Relaxed structures from a DFT study of La substituting for Hf at the (101) twin boundary in monoclinic HfO2

They can include metastable forms and reference structures, such as a clean host or a free molecule. Learned potentials proposed many of the starting structures, and made any amorphous part.

A periodic cell (79 Hf, 1 La and 160 O atoms, charge -1), relaxed in r2SCAN:
240
Lattice="5.1817 7.9432 0 -5.1817 7.9432 0 0 0 33.8204" pbc="T T T"
O -3.805 5.928 0.147
O 1.376 5.928 0.147
Hf -2.684 7.893 0.089
Hf 2.497 7.892 0.09
O -1.014 9.071 0.265
O 4.168 9.071 0.265
O -1.564 6.819 1.447
O 3.618 6.819 1.448
O 1.272 3.757 1.521
O 1.271 11.7 1.521
Hf -0.163 5.373 1.595
Hf -0.162 13.317 1.596
Hf 0.227 1.932 1.702
Hf 0.227 9.875 1.703
O -1.348 3.627 1.77
O -1.347 11.571 1.771
O -3.585 8.343 1.863
O 1.598 8.345 1.863
O 1.311 5.803 3.1
O -0.967 8.887 3.077
O 4.215 8.889 3.077
O 1.31 13.746 3.101
Hf -2.331 7.397 3.316
Hf 2.851 7.399 3.318
Hf 2.417 3.967 3.407
Hf 2.416 11.909 3.41
O 0.999 2.513 3.63
O -1.214 5.584 3.595
O 0.996 10.457 3.631
O -1.214 13.529 3.598
O -1.608 2.949 4.746
O -1.604 10.89 4.744
O -3.823 7.846 4.77
O 1.359 7.851 4.763
Hf -0.182 1.516 4.983
Hf -0.176 9.453 4.984
Hf 0.261 6.019 5.083
Hf 0.259 13.963 5.09
O 1.733 4.631 5.299
O -1.296 7.63 5.261
O 3.887 7.636 5.266
O 1.732 12.575 5.303
O -0.855 4.956 6.427
O -0.861 12.912 6.426
O -3.875 9.896 6.454
O 1.307 9.904 6.457
Hf -2.322 3.571 6.675
Hf -2.315 11.506 6.661
Hf -2.771 8.074 6.763
Hf 2.417 8.076 6.778
O -1.213 9.682 6.945
O 3.963 9.693 6.943
O -4.249 6.698 6.986
O 0.924 6.713 6.969
O 1.372 4.002 8.126
O -1.661 6.998 8.1
O 3.541 7.006 8.106
O 1.383 11.961 8.139
Hf -0.176 5.636 8.346
Hf -0.171 13.566 8.361
Hf 0.257 2.169 8.452
Hf 0.276 10.125 8.453
O -1.28 3.798 8.646
O -1.271 11.741 8.601
O -3.437 8.736 8.657
O 1.769 8.764 8.664
O 1.316 6.147 9.711
O -3.864 6.061 9.824
O -0.818 9.021 9.781
O 4.313 9.045 9.788
Hf -2.328 7.684 10.027
Hf 2.839 7.655 10.045
Hf -2.762 4.237 10.144
Hf 2.389 4.227 10.069
O 0.966 2.774 10.319
O -1.219 5.866 10.323
O 0.979 10.772 10.344
O -1.214 13.801 10.337
O -1.609 11.122 11.357
O -1.609 3.213 11.513
O -3.793 8.121 11.522
O 1.37 8.101 11.573
Hf -0.195 1.783 11.718
Hf -0.197 9.765 11.727
O 1.479 4.846 11.78
Hf 0.204 6.332 11.836
Hf 0.308 14.264 11.849
O -1.298 7.935 12.009
O 3.903 7.926 12.032
O 1.708 12.803 12.034
O -0.941 5.338 13.231
O 1.306 10.187 13.196
O -0.779 13.378 13.248
O 1.154 2.111 13.27
Hf -2.352 3.84 13.435
Hf -2.755 8.382 13.521
Hf 2.407 8.357 13.524
La -2.496 11.945 13.468
O -1.166 9.877 13.727
O -1.299 2.012 13.75
O 1.166 6.7 13.757
O -4.021 6.853 13.77
O -1.495 7.428 15.019
O 3.701 7.46 15.008
O 1.426 12.115 15.076
Hf -0.172 5.861 15.177
Hf 0.213 10.378 15.244
Hf -0.108 13.853 15.158
Hf 0.173 2.378 15.332
O -1.247 4.044 15.317
O 1.274 4.166 15.398
O 1.608 8.905 15.36
O -3.517 8.957 15.395
O -1.111 12.032 15.488
O -4.095 6.716 16.625
O 1.046 6.723 16.625
O -1.303 9.814 16.729
O 3.849 9.831 16.734
Hf -2.422 7.888 16.761
Hf 2.741 7.851 16.77
Hf -2.453 3.879 17.022
O -1.309 5.824 17.109
O 3.833 5.92 17.124
Hf -2.456 11.8 17.056
O 1.099 10.6 17.218
O 1.126 2.545 17.297
O 1.597 4.929 18.416
O 1.597 12.889 18.405
Hf 0.21 6.395 18.536
O -1.233 8.016 18.484
O 3.94 8.042 18.498
Hf 0.204 14.349 18.539
Hf -0.164 9.834 18.642
Hf -0.177 1.895 18.687
O -1.546 3.435 18.824
O -3.806 8.126 18.806
O 1.382 8.143 18.774
O -1.533 11.372 18.849
O 1.02 10.823 20.049
O 1.01 2.891 20.076
O -1.251 5.968 20.075
O -1.251 13.917 20.077
Hf -2.795 4.368 20.259
Hf 2.391 4.369 20.272
Hf -2.365 7.795 20.358
Hf 2.816 7.798 20.361
O -3.904 6.167 20.585
O 1.277 6.178 20.577
O -0.941 9.247 20.601
O 4.237 9.247 20.633
O -1.302 3.924 21.749
O -3.502 8.826 21.729
O 1.675 8.822 21.727
O -1.3 11.867 21.751
Hf 0.244 2.308 21.949
Hf 0.24 10.247 21.928
Hf -0.199 5.744 22.041
Hf -0.196 13.687 22.042
O 1.355 12.072 22.243
O 1.359 4.141 22.253
O -1.671 7.128 22.282
O 3.507 7.124 22.284
O -4.272 6.819 23.407
O 0.907 6.819 23.407
O -1.242 9.81 23.434
O 3.938 9.81 23.441
Hf -2.792 8.199 23.622
Hf 2.388 8.198 23.623
Hf -2.351 3.688 23.719
Hf -2.345 11.634 23.723
O 1.281 2.085 23.927
O 1.28 10.026 23.924
O -0.862 5.057 23.966
O -0.859 13.001 23.968
O 1.736 4.782 25.075
O -1.309 7.755 25.11
O 3.872 7.754 25.111
O 1.735 12.725 25.073
Hf 0.243 6.149 25.303
Hf 0.245 14.094 25.305
Hf -0.201 1.641 25.399
Hf -0.198 9.583 25.396
O -1.686 3.014 25.644
O -3.826 7.982 25.608
O 1.355 7.981 25.608
O -1.685 10.956 25.643
O 0.905 2.734 26.749
O 0.905 10.677 26.748
O -1.235 5.71 26.795
O -1.235 13.653 26.796
Hf 2.393 4.102 26.98
Hf 2.393 12.046 26.979
Hf -2.343 7.535 27.079
Hf 2.838 7.533 27.079
O 1.288 5.928 27.282
O -0.867 8.918 27.309
O 4.313 8.918 27.31
O 1.288 13.872 27.282
O -3.463 8.607 28.435
O 1.719 8.606 28.435
O -1.312 3.659 28.472
O -1.312 11.601 28.472
Hf 0.244 2.047 28.658
Hf 0.244 9.99 28.657
Hf -0.196 5.486 28.767
Hf -0.196 13.429 28.767
O 1.345 3.873 28.964
O -1.628 6.913 28.993
O 3.553 6.913 28.993
O 1.345 11.816 28.963
O -4.195 6.489 30.104
O 0.986 6.489 30.105
O -1.227 9.553 30.135
O 3.955 9.553 30.136
Hf -2.774 7.942 30.34
Hf 2.407 7.942 30.34
Hf -2.341 11.369 30.429
Hf 2.84 11.369 30.429
O -3.883 9.775 30.634
O 1.299 9.775 30.634
O -0.97 4.911 30.66
O -0.969 12.854 30.66
O 1.595 4.374 31.872
O 1.595 12.317 31.872
Hf 0.225 5.903 32.044
O -1.349 7.598 31.962
O 3.833 7.598 31.961
Hf 0.225 13.846 32.044
Hf -0.166 1.403 32.156
O -3.912 7.728 32.217
O 1.27 7.728 32.218
Hf -0.166 9.347 32.156
O -1.571 2.846 32.286
O -1.571 10.789 32.286
O -1.012 5.098 33.471
O -1.012 13.042 33.472
O -3.81 9.904 33.586
O 1.371 9.904 33.586
Hf 2.497 3.925 33.656
Hf 2.497 11.868 33.657

A periodic cell (79 Hf, 1 La and 160 O atoms, charge -1), relaxed in r2SCAN:
240
Lattice="5.1817 7.9432 0 -5.1817 7.9432 0 0 0 33.8204" pbc="T T T"
Hf -2.75 7.984 0.138
Hf 2.432 7.984 0.139
O -3.871 6.019 0.196
O 1.311 6.019 0.196
O -1.076 9.159 0.314
O 4.105 9.159 0.314
O -1.632 6.913 1.499
O 3.549 6.914 1.5
O 1.202 3.85 1.566
Hf -0.229 5.47 1.642
O 1.202 11.794 1.567
Hf -0.231 13.414 1.642
Hf 0.161 9.969 1.748
Hf 0.16 2.025 1.75
O -1.416 3.725 1.821
O -1.416 11.669 1.821
O -3.654 8.436 1.911
O 1.527 8.437 1.911
O 1.238 5.904 3.148
O -1.042 8.993 3.125
O 4.14 8.992 3.127
O 1.239 13.848 3.147
Hf -2.402 7.499 3.365
Hf 2.779 7.5 3.368
Hf 2.343 4.069 3.454
Hf 2.344 12.012 3.453
O -1.288 13.633 3.65
O 0.93 2.61 3.676
O -1.287 5.687 3.651
O 0.934 10.55 3.674
O -1.673 3.064 4.794
O 1.284 7.948 4.82
O -3.896 7.955 4.816
O -1.672 11.012 4.79
Hf -0.257 1.627 5.032
Hf -0.257 9.568 5.025
Hf 0.186 6.127 5.137
Hf 0.187 14.069 5.136
O 1.646 4.729 5.345
O -1.367 7.744 5.314
O 3.814 7.747 5.318
O 1.647 12.67 5.341
O 1.231 2.076 6.498
O -0.943 5.084 6.488
O 1.237 10.008 6.496
O -0.944 13.031 6.481
Hf -2.397 3.687 6.718
Hf -2.4 11.634 6.72
Hf -2.852 8.196 6.807
Hf 2.336 8.187 6.824
O -4.303 6.795 7.023
O 0.879 6.789 7.032
O -1.295 9.82 6.979
O 3.886 9.813 7.001
O 1.294 4.127 8.19
O -1.703 7.152 8.152
O 3.488 7.157 8.164
O 1.305 12.081 8.165
Hf -0.251 5.746 8.41
Hf -0.24 13.69 8.409
Hf 0.182 2.306 8.507
Hf 0.196 10.262 8.47
O -1.36 3.927 8.696
O -3.567 8.828 8.689
O 1.624 8.826 8.711
O -1.361 11.893 8.686
O -1.015 9.322 9.768
O -3.942 6.139 9.861
O 1.223 6.179 9.87
O 4.187 9.257 9.856
Hf -2.406 7.816 10.056
Hf 2.785 7.811 10.089
Hf -2.819 4.387 10.196
Hf 2.328 4.373 10.185
O 0.938 2.908 10.385
O -1.306 5.972 10.369
O 3.866 5.995 10.374
O 0.968 10.87 10.357
O -3.93 8.16 11.506
O -1.579 3.441 11.613
O 1.352 8.18 11.613
O -1.644 11.339 11.555
Hf -0.195 9.901 11.719
Hf -0.193 1.897 11.801
O -1.184 8.082 11.812
Hf 0.167 6.409 11.914
Hf 0.098 14.335 11.94
O 1.547 4.954 12.08
O 3.843 8.059 12.062
O 1.546 12.9 12.11
O 1.335 10.312 13.142
O 1.136 2.539 13.242
O -1.226 5.736 13.328
O -1.252 13.504 13.268
Hf -2.431 3.945 13.44
Hf -2.445 11.855 13.436
Hf 2.355 8.411 13.567
La -2.57 8.062 13.652
O -1.151 10.124 13.699
O -1.311 2.058 13.781
O -4.454 6.866 13.847
O 0.919 6.957 13.838
Hf 0.148 2.559 15.224
O -1.333 4.171 15.221
O 1.294 4.283 15.337
Hf -0.215 5.983 15.338
O 3.42 7.542 15.305
O 1.459 9.097 15.259
O -3.62 9.153 15.347
Hf 0.114 10.55 15.292
O -1.385 12.097 15.272
O 1.314 12.19 15.282
Hf -0.414 13.995 15.276
O -1.603 7.39 15.708
O 1.005 6.934 16.745
O -4.305 6.994 16.703
O -1.284 2.094 16.756
O -1.272 10.049 16.805
Hf -2.846 8.402 17.025
Hf 2.353 8.436 16.957
Hf -2.41 3.938 17.054
Hf -2.456 11.873 17.092
O -0.916 5.32 17.335
O 1.256 10.334 17.342
O -1.072 13.409 17.295
O 1.238 2.43 17.404
O 1.646 12.961 18.395
O 1.655 5.011 18.462
O -1.329 8.022 18.504
O 3.841 8.039 18.456
Hf 0.195 6.402 18.633
Hf 0.165 14.345 18.592
Hf -0.24 1.921 18.752
Hf -0.227 9.852 18.76
O -3.875 8.215 18.945
O 1.32 8.239 18.931
O -1.727 3.288 18.973
O -1.689 11.261 18.991
O 0.858 3.005 20.131
O -1.285 5.972 20.149
O 3.894 5.989 20.145
O 0.862 10.951 20.12
Hf -2.834 4.381 20.316
Hf 2.349 4.38 20.334
Hf -2.394 7.795 20.433
Hf 2.789 7.806 20.42
O -3.946 6.193 20.623
O 1.232 6.211 20.64
O -0.905 9.178 20.692
O 4.282 9.168 20.683
O -1.359 3.935 21.818
O -3.484 8.914 21.777
O 1.701 8.92 21.774
O -1.351 11.885 21.825
Hf 0.197 2.334 22.007
Hf 0.198 10.282 22.008
Hf -0.241 5.762 22.103
Hf -0.237 13.711 22.096
O 1.311 4.174 22.321
O 1.312 12.118 22.314
O -1.749 7.116 22.358
O 3.434 7.12 22.355
O -4.347 6.893 23.45
O 0.832 6.892 23.452
O -1.283 9.843 23.501
O 3.897 9.842 23.5
Hf -2.835 8.241 23.679
Hf 2.348 8.238 23.674
Hf -2.397 3.728 23.779
Hf -2.393 11.674 23.783
O 1.234 2.13 23.985
O -0.886 5.077 24.031
O 1.234 10.074 23.984
O -0.886 13.025 24.031
O 1.707 4.856 25.125
O 1.707 12.798 25.123
O -1.36 7.801 25.171
O 3.822 7.802 25.171
Hf 0.193 6.203 25.356
Hf 0.193 14.147 25.355
Hf -0.247 1.69 25.455
Hf -0.245 9.632 25.456
O -1.748 3.05 25.704
O -3.875 8.036 25.66
O 1.307 8.036 25.661
O -1.747 10.994 25.705
O 0.842 2.808 26.799
O 0.842 10.751 26.799
O -1.283 5.767 26.852
O -1.283 13.71 26.852
Hf 2.343 4.164 27.031
Hf 2.344 12.107 27.03
Hf -2.395 7.593 27.133
Hf 2.787 7.593 27.133
O 1.237 5.992 27.334
O 1.237 13.935 27.333
O -0.908 8.969 27.368
O 4.273 8.969 27.368
O -1.366 3.723 28.527
O -3.506 8.686 28.484
O 1.676 8.686 28.484
O -1.366 11.666 28.527
Hf 0.19 2.117 28.709
Hf 0.19 10.06 28.709
Hf -0.249 5.553 28.818
Hf -0.249 13.496 28.818
O 1.291 3.945 29.014
O -1.69 6.975 29.048
O 3.492 6.975 29.048
O 1.291 11.889 29.014
O -4.258 6.571 30.153
O 0.924 6.571 30.153
O -1.281 9.627 30.191
O 3.9 9.627 30.191
Hf -2.831 8.017 30.389
Hf 2.352 8.017 30.388
Hf -2.398 11.445 30.48
Hf 2.783 11.445 30.48
O 1.242 1.91 30.683
O -1.022 4.983 30.711
O 1.242 9.853 30.683
O -1.023 12.926 30.711
O 1.537 4.459 31.92
O 1.537 12.403 31.92
O -1.409 7.678 32.014
O 3.773 7.678 32.014
Hf 0.164 5.987 32.093
Hf 0.164 13.93 32.092
Hf -0.227 1.485 32.203
Hf -0.227 9.428 32.203
O -1.631 2.929 32.339
O -3.972 7.813 32.264
O 1.21 7.813 32.265
O -1.631 10.872 32.339
O -1.077 5.189 33.521
O -1.077 13.132 33.521
O 1.31 2.048 33.635
O 1.309 9.992 33.635
Hf 2.434 4.012 33.705
Hf 2.434 11.956 33.705

A periodic cell (80 Hf and 160 O atoms), relaxed in r2SCAN:
240
Lattice="5.1817 7.9432 0 -5.1817 7.9432 0 0 0 33.8204" pbc="T T T"
Hf -2.753 7.981 0.149
Hf 2.429 7.981 0.149
O -3.874 6.015 0.209
O 1.308 6.015 0.209
O -1.08 9.16 0.329
O 4.102 9.16 0.33
O -1.634 6.913 1.522
O 3.548 6.913 1.522
O 1.206 3.847 1.586
O 1.206 11.79 1.585
Hf -0.229 5.47 1.653
Hf -0.229 13.414 1.653
Hf 0.159 2.024 1.765
Hf 0.16 9.967 1.764
O -1.412 3.727 1.851
O -3.657 8.433 1.93
O 1.525 8.433 1.929
O -1.412 11.671 1.851
O 1.235 5.902 3.175
O -1.041 8.995 3.155
O 4.141 8.996 3.156
O 1.235 13.845 3.175
Hf -2.405 7.503 3.384
Hf 2.778 7.505 3.384
Hf 2.343 4.073 3.472
Hf 2.343 12.015 3.473
O 0.936 2.607 3.703
O -1.292 5.694 3.683
O 0.936 10.55 3.701
O -1.292 13.638 3.684
O -1.675 3.071 4.832
O -1.675 11.015 4.831
O -3.898 7.953 4.853
O 1.284 7.953 4.851
Hf -0.258 9.575 5.05
Hf -0.255 1.633 5.053
Hf 0.185 6.133 5.157
Hf 0.184 14.076 5.159
O 1.638 4.728 5.377
O -1.371 7.754 5.354
O 3.813 7.755 5.353
O 1.638 12.67 5.376
O 1.229 2.074 6.548
O -0.948 5.098 6.526
O 1.23 10.018 6.542
O -0.947 13.04 6.527
Hf -2.399 3.697 6.744
Hf -2.401 11.638 6.744
Hf -2.85 8.201 6.844
Hf 2.334 8.199 6.843
O -1.297 9.821 7.035
O 3.884 9.824 7.042
O -4.302 6.801 7.066
O 0.876 6.802 7.064
O 1.298 4.141 8.226
O -1.717 7.162 8.209
O 3.479 7.163 8.203
O 1.303 12.089 8.226
Hf -0.258 5.766 8.431
Hf -0.246 13.7 8.434
Hf 0.185 2.323 8.535
Hf 0.196 10.261 8.516
O -1.357 3.941 8.741
O 1.631 8.837 8.749
O -1.357 11.883 8.735
O -3.565 8.839 8.758
O -3.948 6.193 9.925
O 1.218 6.197 9.899
O -0.974 9.256 9.867
O 4.205 9.261 9.901
Hf -2.419 7.829 10.12
Hf 2.788 7.818 10.109
Hf -2.841 4.389 10.218
Hf 2.329 4.397 10.2
O 0.945 2.931 10.43
O -1.311 6.006 10.423
O 3.885 6.003 10.406
O 0.956 10.86 10.409
O -1.586 3.469 11.647
O 1.315 8.189 11.647
O -1.642 11.355 11.604
O -3.843 8.207 11.72
Hf -0.204 1.931 11.834
Hf -0.239 9.89 11.779
Hf 0.161 6.43 11.929
Hf 0.155 14.367 11.946
O -1.284 8.084 12.02
O 1.591 5.028 12.095
O 3.862 8.056 12.082
O 1.518 12.865 12.105
O 1.248 10.345 13.21
O 1.031 2.748 13.252
O -1.146 13.546 13.292
O -1.362 5.879 13.364
Hf -2.447 11.882 13.44
Hf -2.462 3.955 13.458
Hf 2.377 8.381 13.584
Hf -2.514 7.941 13.705
O -1.303 9.979 13.746
O 0.965 6.885 13.844
O 3.83 9.982 13.791
O -4.161 6.801 13.875
O -3.551 9.07 15.079
Hf 0.188 2.546 15.205
O -1.262 4.162 15.171
O 1.444 9.036 15.246
Hf 0.113 10.503 15.243
O -1.323 12.096 15.225
Hf -0.196 5.979 15.315
O 3.48 7.54 15.274
O 1.351 12.156 15.281
Hf -0.339 13.995 15.258
O 1.335 4.295 15.372
O -1.587 7.502 15.467
O -1.292 2.096 16.722
O 1.003 6.926 16.717
O -4.253 7.003 16.666
O -1.284 10.055 16.755
Hf -2.836 8.443 16.934
Hf 2.359 8.431 16.947
Hf -2.41 3.938 17.018
Hf -2.423 11.902 17.051
O 1.238 2.335 17.23
O -1.059 13.439 17.235
O -1.01 5.432 17.256
O 1.255 10.313 17.3
O 1.597 4.96 18.401
O -1.341 8.032 18.414
O 3.851 8.039 18.419
O 1.613 12.93 18.356
Hf 0.182 6.405 18.602
Hf 0.184 14.357 18.575
Hf -0.237 1.914 18.714
Hf -0.23 9.855 18.725
O -1.69 3.325 18.921
O -3.868 8.227 18.888
O 1.315 8.222 18.895
O -1.684 11.275 18.935
O 0.89 2.966 20.075
O -1.294 5.986 20.103
O 3.891 5.987 20.096
O 0.882 10.926 20.082
Hf -2.837 4.379 20.285
Hf 2.344 4.375 20.302
Hf -2.4 7.805 20.398
Hf 2.786 7.805 20.402
O -3.949 6.191 20.577
O 1.231 6.193 20.592
O -0.915 9.183 20.635
O 4.263 9.189 20.629
O -3.505 8.894 21.745
O 1.679 8.897 21.746
O -1.358 3.94 21.775
O -1.355 11.884 21.783
Hf 0.193 2.331 21.979
Hf 0.195 10.277 21.983
Hf -0.246 5.766 22.081
Hf -0.239 13.708 22.075
O 1.306 4.158 22.275
O -1.743 7.129 22.316
O 3.442 7.129 22.315
O 1.308 12.108 22.276
O -4.336 6.872 23.424
O 0.846 6.872 23.426
O -1.287 9.842 23.467
O 3.894 9.843 23.465
Hf -2.838 8.235 23.659
Hf 2.345 8.235 23.659
Hf -2.4 3.728 23.76
Hf -2.399 11.671 23.764
O 1.231 2.119 23.954
O -0.899 5.086 23.996
O 1.231 10.064 23.955
O -0.899 13.031 23.996
O 1.689 4.836 25.105
O -1.361 7.8 25.147
O 3.82 7.801 25.146
O 1.69 12.779 25.104
Hf 0.189 6.197 25.342
Hf 0.189 14.14 25.341
Hf -0.248 1.688 25.442
Hf -0.248 9.63 25.443
O -3.879 8.024 25.638
O 1.303 8.025 25.639
O -1.742 3.056 25.677
O -1.742 11 25.678
O 0.852 2.789 26.787
O -1.287 5.766 26.835
O 0.851 10.732 26.787
O -1.287 13.709 26.835
Hf 2.341 4.157 27.021
Hf 2.341 12.1 27.02
Hf -2.4 7.589 27.126
Hf 2.783 7.59 27.126
O 1.234 5.98 27.319
O -0.921 8.973 27.349
O 4.261 8.974 27.349
O 1.234 13.923 27.319
O -1.368 3.723 28.518
O -3.521 8.667 28.48
O 1.661 8.667 28.48
O -1.368 11.666 28.518
Hf 0.185 2.11 28.704
Hf 0.185 10.053 28.704
Hf -0.251 5.549 28.816
Hf -0.25 13.492 28.816
O 1.287 3.934 29.006
O -1.686 6.977 29.038
O 3.495 6.977 29.038
O 1.287 11.877 29.006
O -4.253 6.556 30.157
O 0.929 6.555 30.157
O -1.287 9.625 30.187
O 3.895 9.625 30.187
Hf -2.833 8.01 30.389
Hf 2.349 8.01 30.389
Hf -2.403 11.44 30.481
Hf 2.779 11.44 30.481
O 1.238 1.901 30.682
O -1.03 4.983 30.71
O 1.238 9.844 30.682
O -1.03 12.926 30.71
O 1.53 4.449 31.931
O 1.53 12.392 31.931
O -1.41 7.678 32.021
O 3.771 7.678 32.022
Hf 0.16 5.981 32.097
Hf 0.16 13.924 32.097
Hf -0.228 1.482 32.21
Hf -0.228 9.425 32.209
O -1.634 2.925 32.341
O -3.973 7.806 32.271
O 1.209 7.806 32.271
O -1.634 10.868 32.341
O -1.08 5.184 33.535
O -1.08 13.127 33.535
O 1.308 2.04 33.65
O 1.308 9.983 33.65
Hf 2.432 4.006 33.712
Hf 2.432 11.949 33.712

A periodic cell (79 Hf, 1 La and 160 O atoms, charge -1), relaxed in r2SCAN:
240
Lattice="5.1817 7.9432 0 -5.1817 7.9432 0 0 0 33.8204" pbc="T T T"
Hf -2.706 7.948 0.143
Hf 2.476 7.948 0.143
O -3.829 5.983 0.206
O 1.353 5.983 0.206
O -1.034 9.122 0.322
O 4.148 9.122 0.322
O -1.59 6.868 1.505
O 3.592 6.868 1.505
O 1.248 3.809 1.577
Hf -0.187 5.425 1.645
O 1.248 11.751 1.577
Hf -0.186 13.368 1.645
Hf 0.204 1.983 1.754
O -1.371 3.677 1.826
Hf 0.204 9.926 1.754
O -1.371 11.62 1.826
O -3.606 8.398 1.921
O 1.576 8.398 1.921
O -0.988 8.931 3.131
O 4.194 8.931 3.131
O 1.282 5.854 3.157
O 1.282 13.797 3.157
Hf -2.359 7.445 3.369
Hf 2.823 7.446 3.368
Hf 2.389 4.018 3.458
Hf 2.389 11.96 3.458
O 0.966 2.568 3.687
O -1.242 5.63 3.652
O 0.965 10.511 3.687
O -1.242 13.573 3.653
O -1.644 2.987 4.795
O -3.853 7.893 4.827
O 1.329 7.893 4.826
O -1.644 10.93 4.795
Hf -0.211 1.559 5.03
Hf -0.211 9.502 5.03
Hf 0.229 6.066 5.137
Hf 0.229 14.009 5.14
O -1.327 7.675 5.317
O 3.855 7.675 5.317
O 1.708 4.685 5.355
O 1.709 12.629 5.355
O 1.275 2.001 6.507
O -0.88 4.99 6.478
O 1.276 9.945 6.507
O -0.879 12.933 6.479
Hf -2.355 11.549 6.715
Hf 2.826 11.55 6.716
Hf -2.802 8.118 6.819
Hf 2.381 8.118 6.817
O -4.294 6.753 7.042
O 0.889 6.753 7.04
O -1.247 9.725 6.991
O 3.934 9.726 6.992
O -1.699 7.027 8.145
O 3.487 7.022 8.145
O 1.344 4.052 8.178
O 1.346 12.001 8.176
Hf -0.212 5.655 8.394
Hf -0.204 13.592 8.4
Hf 0.232 2.221 8.49
Hf 0.233 10.163 8.489
O -1.32 3.826 8.678
O -3.451 8.801 8.719
O 1.731 8.799 8.716
O -1.318 11.765 8.673
O -0.863 9.063 9.819
O 4.31 9.075 9.814
O -3.911 6.099 9.867
O 1.272 6.092 9.856
Hf -2.358 7.704 10.079
Hf 2.832 7.696 10.065
Hf 2.381 4.26 10.165
Hf 2.384 12.212 10.179
O -1.255 5.88 10.343
O 0.89 2.889 10.382
O 0.888 10.849 10.372
O -1.248 13.813 10.356
O -1.681 3.191 11.517
O -3.833 8.145 11.549
O 1.341 8.136 11.536
O -1.692 11.119 11.5
Hf -0.211 1.815 11.756
Hf 0.23 6.295 11.841
Hf -0.201 9.766 11.751
Hf 0.235 14.256 11.869
O 1.689 4.889 12.048
O 3.877 7.934 12.009
O -1.311 7.937 12.05
O 1.702 12.869 12.065
O 1.294 10.268 13.121
O 1.261 2.242 13.204
O -0.95 5.281 13.155
O -0.885 13.181 13.188
Hf -2.364 11.804 13.428
Hf -2.407 3.85 13.452
Hf -2.814 8.384 13.531
Hf 2.352 8.36 13.479
O 1.001 6.826 13.697
O -1.257 9.996 13.722
O -1.276 2.038 13.762
O -4.185 6.908 13.755
O 3.602 7.381 14.808
O 1.347 4.202 14.962
O -1.608 7.415 14.95
Hf -0.24 5.928 15.08
O 1.363 12.156 15.121
O 1.312 8.869 15.159
Hf -0.217 13.887 15.166
Hf 0.224 2.497 15.277
O -1.27 4.145 15.318
Hf 0.124 10.432 15.299
O -3.559 9.012 15.404
O -1.332 12.059 15.376
O 1.118 6.186 16.605
O -4.153 6.77 16.601
O -1.148 9.629 16.675
O -1.229 2.108 16.767
Hf -2.445 7.921 16.799
La 2.594 8.089 16.855
Hf -2.458 3.955 17.043
Hf 2.412 4.408 16.95
O -1.395 5.996 17.105
O 1.091 2.872 17.221
O 1.181 10.547 17.233
O -1.254 13.848 17.156
O 1.588 12.938 18.432
Hf 0.2 14.424 18.547
Hf 0.083 6.428 18.606
O -1.289 8.092 18.567
Hf -0.297 9.972 18.643
Hf -0.137 2.017 18.711
O 1.536 5.069 18.66
O 4.031 8.134 18.681
O -3.779 8.234 18.741
O -1.635 11.479 18.686
O -1.502 3.585 18.85
O 1.254 8.098 18.913
O 1.056 2.91 20.115
O -1.257 6.047 20.139
O 0.987 10.894 20.061
O -1.242 13.957 20.128
Hf -2.806 4.42 20.293
Hf 2.424 4.405 20.341
Hf -2.39 7.886 20.406
Hf 2.809 7.853 20.429
O -3.89 6.248 20.609
O -1.046 9.432 20.616
O 4.135 9.455 20.671
O 1.334 6.225 20.779
O -1.309 4.029 21.81
O -3.57 8.85 21.782
O 1.633 8.876 21.786
O -1.281 11.952 21.823
Hf 0.214 2.372 21.988
Hf 0.225 10.316 21.953
Hf -0.183 5.823 22.114
Hf -0.188 13.766 22.085
O 1.354 4.156 22.318
O -1.623 7.263 22.311
O 3.57 7.263 22.328
O 1.349 12.128 22.275
O -1.252 1.953 23.501
O -4.229 6.843 23.467
O 0.936 6.869 23.497
O -1.247 9.884 23.481
Hf -2.795 8.265 23.672
Hf 2.383 8.278 23.677
Hf -2.356 3.765 23.769
Hf -2.351 11.698 23.78
O 1.281 2.129 23.992
O -0.884 5.15 24.035
O 1.277 10.096 23.981
O -0.892 13.102 24.016
O 1.713 4.826 25.142
O 1.709 12.769 25.135
O -1.314 7.825 25.166
O 3.869 7.827 25.164
Hf 0.242 6.216 25.371
Hf -0.202 9.649 25.446
Hf 0.238 14.157 25.357
Hf -0.204 1.708 25.453
O -1.682 3.091 25.701
O -3.835 8.037 25.667
O 1.351 8.054 25.678
O -1.679 11.03 25.7
O 0.906 2.785 26.815
O 0.901 10.73 26.812
O -1.247 5.776 26.858
O -1.246 13.718 26.853
Hf 2.384 4.162 27.036
Hf 2.382 12.104 27.033
Hf -2.353 7.597 27.133
Hf 2.833 7.599 27.135
O -3.904 5.986 27.342
O 1.279 5.989 27.345
O -0.883 8.984 27.366
O 4.3 8.985 27.369
O -1.323 3.717 28.532
O -3.478 8.661 28.497
O 1.706 8.662 28.498
O -1.322 11.661 28.531
Hf 0.233 2.106 28.716
Hf 0.232 10.048 28.712
Hf -0.211 5.544 28.823
Hf -0.208 13.486 28.82
O 1.332 3.932 29.026
O 1.331 11.874 29.025
O -1.638 6.976 29.053
O 3.545 6.974 29.053
O -4.209 6.542 30.165
O 0.972 6.543 30.165
O -1.241 9.612 30.196
O 3.941 9.611 30.196
Hf -2.791 7.996 30.394
Hf 2.391 7.996 30.395
Hf -2.356 11.426 30.484
Hf 2.824 11.425 30.483
O -0.989 4.97 30.719
O -3.898 9.832 30.695
O 1.284 9.831 30.695
O -0.988 12.913 30.718
O 1.576 4.428 31.93
O 1.575 12.371 31.93
O -1.369 7.653 32.021
O 3.813 7.653 32.021
Hf 0.206 5.958 32.099
Hf 0.206 13.901 32.098
Hf -0.185 1.458 32.207
Hf -0.185 9.401 32.207
O -1.589 2.901 32.346
O -3.933 7.783 32.275
O 1.249 7.783 32.276
O -1.589 10.844 32.346
O -1.034 5.153 33.528
O -1.034 13.096 33.528
O -3.829 9.956 33.645
O 1.353 9.956 33.645
Hf 2.476 3.977 33.71
Hf 2.475 11.92 33.71
